Simulation summary

* Ti6Fe5Rh (space group Cmmm): DFT-r2SCAN mean Bader basin volume (Ti) 9.8 Å³, mean Bader basin volume (Fe) 16.3 Å³, mean Bader basin volume (Rh) 20.6 Å³
* Ca3Pd4Bi8 (space group Pbam, orthorhombic): r2SCAN+rVV10 reflectance (450 nm) 50 %, reflectance (550 nm) 58 %, reflectance (633 nm) 61 %, reflectance (650 nm) 61 %